Calculated properties

AM05 run on KNbO3 (space group R-3), (10-11) surface, 9.1 Å film finished: ionization potential = 5.5 eV
PET-OMat-S (machine-learned potential) run on Ni3 V2(001) surface (space group Cmcm, orthorhombic), slab thickness = 4.1 Å finished: surface energy = 2.3 J/m2
r2SCAN+D3(BJ) run on Hf1 N6 Ti1 Zr4 (space group Pm, monoclinic), O at the N position (O_N) (next to 2 Ti and 4 Zr), on 1 of 12 sublattice sites finished: density of states within about 0.4 eV of the Fermi level = 0.341 states/eV per atom
HSE run on Al1 B4 N5 (space group Imm2, orthorhombic) finished: calculated widest gap near the Fermi level = 4.641 eV, calculated gap between filled and empty levels = 4.641 eV
GGA-PBEsol run on Al1 C1 Nb1 Zr1(11-20) surface (space group P-3m1, trigonal), slab thickness = 8.0 Å finished: work function = 3.3 eV
rVV10 run on Pt3 S1 Se4 Te1 (space group P3m1, trigonal), neutral Te-on-Se antisite (Te_Se) (site 4 of 4), 36-atom host supercell finished: density of states within about 0.4 eV of the Fermi level = 0.317 states/eV per atom
HSE run on Ag4 Ti1 (space group C2/m, monoclinic), W at the Ti position (W_Ti), on 1 of 6 sublattice sites finished: substitution energy = 3.7 eV
vdW-DF2 run on Ge2 La1 Rh1(001) surface (space group Cmcm, orthorhombic), slab thickness = 6.5 Å finished: work function = 3.8 eV
r²SCAN run on In1 Ti5(10-10) surface (space group P-62m, hexagonal), slab thickness = 4.4 Å finished: surface energy = 2.2 J/m2
r2SCAN+rVV10 run on Mg2 S1 Se2 Zn1 (space group Cmc21, orthorhombic), Cu at the Zn position (Cu_Zn), on 1 of 8 sublattice sites finished: net spin moment of the cell = 1 μB, largest spin moment on one atom = 0.426 μB
GGA-PBEsol run on alpha-PbO2 (space group Pbcn, orthorhombic) finished: formation energy = -0.9 eV/atom [lab value: formation enthalpy = -265.77 kJ/mol (α, orthorhombic, 298 K)]
OFR2 run on VIr3 (space group Pm-3m), Sb substituting for V, 1 in 8 finished: density of states within about 0.4 eV of the Fermi level = 0.608 states/eV per atom
DFT-LDA run on Ga2 Se3 (space group C2/m, monoclinic), isolated sheet, 1-layer finished: calculated smallest direct gap = 1.194 eV [lab value: bulk Ga2 Se3 (α, sphalerite, F-43m): smallest direct gap = 2.1 eV]
DFT-LDA run on Fe1 Mg1 Sc2(110) surface (space group P4/mmm, tetragonal), slab thickness = 4.4 Å finished: density of states within about 0.2 eV of the Fermi level = 1.497 states/eV per atom, spin polarisation near the Fermi level = -28.68 %, largest spin moment on one atom = 1.982 μB
GGA-PBEsol run on Ag1 S4 Sc1 Sn1 (space group Imma, orthorhombic), Bi at the Sn position (Bi_Sn), on 1 of 4 sublattice sites (remark: doubtful) finished: net spin moment of the cell = 0.178 μB, largest spin moment on one atom = 0.019 μB
PBEsol+DMFT run on Cr1 Rh7 (space group Fm-3m, cubic) (remark: doubtful: differences from other cells or methods may come from unequal k-meshes, smearings or other settings) finished: largest lasting moment of a d shell in the paramagnet = 2.302 μB, largest instantaneous moment of a d shell = 2.981 μB
SevenNet-0 (machine-learned potential) run on TaVPd10 (space group C2/m) finished: formation energy = -0.3 eV/atom
DFT-LDA run on Cs1 F2 Tl1(001) surface (space group C2/m, monoclinic), slab thickness = 5.4 Å finished: ionization potential = 5.5 eV
PBEsol+D3(BJ) run on H1 I1 O1 Sr1 (space group C2/m, monoclinic), Rb at the Sr position (Rb_Sr), on 1 of 8 sublattice sites (remark: doubtful) finished: net spin moment of the cell = 0.169 μB, largest spin moment on one atom = 0.043 μB
N12 run on Al3 Cu1 Si2 Zr3 (space group P31m, trigonal), Zn at the Al position (Zn_Al), on 1 of 9 sublattice sites finished: density of states within about 0.4 eV of the Fermi level = 0.452 states/eV per atom
optPBE-vdW run on Nb3 Ru1 (space group Immm, orthorhombic) (remark: doubtful: it includes the strain energy of another functional's geometry) finished: formation energy = -0.2 eV/atom
r²SCAN run on rock-salt NbC, Cd at the Nb position (Cd_Nb), on 1 of 16 sublattice sites finished: lattice constant a = 4.501 Å, mean distance from the doped site to its 6 nearest neighbours = 2.335 Å, change in volume per atom = 1.339 %
GGA-PBEsol run on F6 Hf1 Ti1 (space group Fm-3m, cubic), S at the F position (S_F), on 1 of 24 sublattice sites finished: density of states within about 0.4 eV of the Fermi level = 0.467 states/eV per atom, spin polarisation near the Fermi level = 98.97 %, net spin moment of the cell = 7 μB, largest spin moment on one atom = 1.245 μB
r²SCAN run on Mn1 Pt2 Ta1 (space group P4/mmm, tetragonal), Hf at the Ta position (Hf_Ta), on 1 of 8 sublattice sites finished: lattice constant a = 3.908 Å, lattice constant c = 3.967 Å, mean distance from the doped site to its 12 nearest neighbours = 2.806 Å, change in volume per atom = 0.634 %